DFT results

[GGA-PBE] rhombohedral CoAl (space group No. 166), (101̄0)-oriented surface, 5.4 Å film (remark: doubtful: it includes the strain energy of another functional's geometry): surface energy σ = 1.91 J/m2
[optB86b-vdW] orthorhombic ZrTiN₂ (space group No. 59), (010)-oriented surface, 4.5 Å film (remark: doubtful: it includes the strain energy of another functional's geometry): surface energy σ = 1.71 J/m2
[GGA-PBE] YMn6Ge6 (space group P6/mmm): calculated band gap = 0.00 eV
[GGA-PBE] PbCd5S5Te (space group Cm) (remark: doubtful): directionally averaged hole effective mass (harmonic mean) = 0.915 mₑ
[GGA-PBEsol] monoclinic CoNiB₂ (space group No. 12), (100)-oriented surface, 3.6 Å film: surface energy σ = 2.52 J/m2
[vdW-DF] O1-NiO2 (space group P-3m1), sheet, 2 layers: cleavage energy = 0.42 J/m2
[PET-MAD-S 1.6 (machine-learned potential)] Li4NF (space group I41/a): frequency of the lowest Γ-point optical mode (negative values denote imaginary frequencies) = 139.3 cm^-1
[HSE] rock-salt PbSe (space group No. 225), (001)-oriented surface, 9.3 Å film: valence band maximum below the vacuum level = 4.68 eV
[MS2] hexagonal Cu₃Sn (space group No. 194), (0001)-oriented surface, 8.5 Å film: calculated band gap = 0.00 eV [experimental value: bulk Cu3Sn (phase not stated): band gap = 0 eV (a metal, no gap)]
[GGA-PBEsol] Mo2As2O (space group R-3m), (0001) surface, 18.9 Å film: surface energy σ = 0.75 J/m2
[SCAN] bulk Janus 3R-MoSSe, 2D slab, 1 layer (remark: doubtful: it includes the strain energy of another functional's geometry): ΔHf = -0.80 eV per atom
[GGA-PBEsol] trigonal HfZrCN (space group No. 156), neutral vacancy on the Zr sublattice, 36-atom cell: average outward displacement of the defect's nearest neighbors = 0.109 Å, max. displacement of host atoms = 0.135 Å
[GGA-PBE] zinc-blende InAs (space group F-43m), neutral As vacancy, 32-atom cell (remark: doubtful): total magnetization of the cell = 0.348 Bohr magnetons, maximum local spin moment = 0.018 Bohr magnetons
[GGA-PBEsol] In₃GaS₄, 2D slab (remark: doubtful): electron affinity (EA) = 4.38 eV
[LDA] NaNbSeS (space group P-6m2), (11-20) surface, 5.1 Å film: electron work function = 4.19 eV
[TPSS] cubic Si₃Ge₅ (space group No. 215): calculated widest gap in the density of states around EF = 0.423 eV, calculated occupied-unoccupied gap = 0.423 eV